| crystal | space group | case | theory | remark | result |
|---|---|---|---|---|---|
| cubic C | Fd-3m | carbon-sulfur pair (C_i–S_C) | HSE06 | the host may rearrange around S_C–C_i(-1) | spin magnetic moment in the -1 charge state 1 μ_B |
| 4H-SiC | P63mc | N on C's site next to P on C's site | HSE06 | - | spin magnetic moment in the +2 charge state 0 μ_B; spin magnetic moment in the +1 charge state 1 μ_B; spin magnetic moment in the 0 charge state 0 μ_B |
| wurtzite AlN | P63mc | tin substitutional on aluminum (Sn_Al) | HSE06 | - | spin magnetic moment in the +1 charge state 0 μ_B; spin magnetic moment in the -1 charge state 0 μ_B |
| β-Si3N4 | - | carbon-boron pair (C_Si–B_Si) | HSE06 | - | spin magnetic moment in the +1 charge state 2 μ_B; spin magnetic moment in the 0 charge state 1 μ_B; spin magnetic moment in the -1 charge state 0 μ_B; spin magnetic moment in the -2 charge state 1 μ_B; spin magnetic moment in the -3 charge state 0 μ_B |
| beta-Ga2O3 | C2/m | nitrogen-germanium pair (N_O–Ge_Ga) | HSE06 | Ge_Ga–N_O(+5) is lower with its parts further apart; Ge_Ga–N_O(+5) may not be converged | spin magnetic moment in the +5 charge state 1 μ_B |
| wurtzite GaN | P63mc | Ca on Ga's site next to F on N's site | HSE06 | - | spin magnetic moment in the +1 charge state 0 μ_B; spin magnetic moment in the -1 charge state 0 μ_B |
| molybdenite (MoS2) | P63/mmc | vacancy-niobium pair (V_Mo–Nb_Mo) | HSE06 | another spin is within 0.1 eV | spin magnetic moment in the 0 charge state 1 μ_B; spin magnetic moment in the -1 charge state 0 μ_B |
| monoclinic HfO2 | - | calcium-calcium pair (Ca_Hf–Ca_Hf) | HSE06 | the host may rearrange around Ca_Hf–Ca_Hf(-1) | spin magnetic moment in the -1 charge state 1 μ_B |
| α-Al2O3 | R-3c | germanium-fluorine pair (Ge_Al–F_O) | HSE06 | some electrons of F_O–Ge_Al(-4) may be the host's own | spin magnetic moment in the -4 charge state 0 μ_B |
| alpha-quartz GeO2 | - | hydrogen-vacancy pair (H_i–V_Ge) | HSE06 | v_Ge–H_i(-3) may not be converged; v_Ge–H_i can rearrange into a lower defect | spin magnetic moment in the -3 charge state 0 μ_B |
| zinc-blende CdTe | - | sodium-gallium pair (Na_Cd–Ga_Cd) | HSE06 | - | spin magnetic moment in the 0 charge state 0 μ_B |
| diamond cubic Si | Fd-3m | S on Si's site next to interstitial C | HSE06 | S_Si–C_i(0) can rearrange into a lower defect; S_Si–C_i(0) has rearranged away from the named sites; S_Si–C_i can rearrange into a lower defect | spin magnetic moment in the 0 charge state 0 μ_B |
| zinc-blende BN | - | oxygen-carbon pair (O_N–C_B) | HSE06 | - | spin magnetic moment in the +2 charge state 0 μ_B; spin magnetic moment in the +1 charge state 1 μ_B; spin magnetic moment in the 0 charge state 0 μ_B; spin magnetic moment in the -1 charge state 1 μ_B |
| monoclinic ZrHfO4 | Pc | zirconium–oxygen divacancy (V_Zr–V_O), ordered mixed crystal | HSE06 | - | spin magnetic moment in the -2 charge state 0 μ_B; spin magnetic moment in the -3 charge state 1 μ_B; spin magnetic moment in the -4 charge state 0 μ_B |
| hexagonal La2O3 | P-3m1 | vacancy-zirconium pair (V_La–Zr_La) | HSE06 | the host may rearrange around Zr_La–v_La(+1) | spin magnetic moment in the +1 charge state 1 μ_B |
| 2H-WS2 | - | tungsten–sulfur divacancy (V_W–V_S) | HSE06 | another spin is within 0.1 eV | spin magnetic moment in the -2 charge state 0 μ_B |
| cubic In2O3 | - | germanium-gallium pair (Ge_In–Ga_In) | HSE06 | - | spin magnetic moment in the +1 charge state 0 μ_B |
| zircon-type HfSiO4 | - | phosphorus-fluorine pair (P_Si–F_O) | HSE06 | some electrons of F_O–P_Si(-6) may be the host's own; F_O–P_Si(-6) may not be converged; the host may rearrange around F_O–P_Si(-6) | spin magnetic moment in the -6 charge state 0 μ_B |
| zinc-blende SiGe | F-43m | interstitial O next to interstitial O, an ordered alloy | HSE06 | - | spin magnetic moment in the 0 charge state 0 μ_B |
| zinc-blende GaAs | - | vacancy-silicon pair (V_Ga–Si_As) | HSE06 | Si_As–v_Ga(0) can rearrange into a lower defect; Si_As–v_Ga can rearrange into a lower defect | spin magnetic moment in the 0 charge state 0 μ_B |
| rutile SnO2 | P42/mnm | Mg on Sn's site | HSE06 | the host may rearrange around Mg_Sn(+1); another spin is within 0.1 eV | spin magnetic moment in the +1 charge state 3 μ_B |
| CuAu-type GaInAs2 | - | tellurium-carbon pair (Te_As–C_As), ordered mixed crystal | HSE06 | - | spin magnetic moment in the 0 charge state 0 μ_B |
| zinc-blende InP | - | vacancy-selenium pair (V_P–Se_P) | HSE06 | - | spin magnetic moment in the +2 charge state 0 μ_B |
| romarchite (SnO) | - | vacancy-indium pair (V_O–In_Sn) | HSE06 | - | spin magnetic moment in the +1 charge state 0 μ_B; spin magnetic moment in the -1 charge state 0 μ_B |